Computed values

Formula, System, Functional, Remark, Result
Sn–O bond-breaking reaction of H3PO4 with the Sn(OH)3-OSn(OH)2CH3 cluster (Sn-oxo photoresist model) in water, "3 additional explicit water molecules, 1 M etchant, pathway in which the metal first binds the incoming group", ωB97M-V/SMD//B3LYP-D4, "this method missed its lab check; the change with temperature is unreliable; rough, as its top isn't a saddle; the metal has fewer neighbors than in many solids, so may react far more easily than its film; the metal may hold too few waters; ωB97M-V's barriers on metals are below measured ones; forms with a further bridge, which can be much lower, were left out", "Gibbs energy barrier at 80 °C (largest rise from the reactants or any minimum reached first) 44.9 kJ/mol; log10 of the Eyring rate per bond in s⁻¹ (80 °C, 1 mol/L of etchant) 6.2; Gibbs energy barrier at 160 °C (largest rise from the reactants or any minimum reached first) 46.1 kJ/mol; log10 of the Eyring rate per bond in s⁻¹ (160 °C, 1 mol/L of etchant) 7.4"
the aqueous cleavage of the Si-N bond of Si(CH3)(NH2)2-NHSiH3 (a cluster model of SiCN) by HF with HCl, "3 further explicit waters, etchant at 1 mol/L, its parts already together, associative path", ωB97M-V/SMD//B3LYP-D4, "this method missed its lab check; the change with temperature is unreliable; probably overstates the barrier, as another protonated group would leave first; ωB97M-V's Si-N barriers are far below those from measured etch rates", "Gibbs energy barrier at 80 °C (largest rise from the reactants or any minimum reached first) 60.0 kJ/mol; log10 of the Eyring rate per bond in s⁻¹ (80 °C, 1 mol/L of preassociated etchant) 4.0"